Computed values

When ZnNiLa2 [Amm2, #38] (at 1.5 GPa) is calculated with PBEsol, the volume per atom is 23 Å3/atom.
We ran rVV10 on CaFe2I6 [C2/m] and found that its volume per atom is 35 Å3/atom.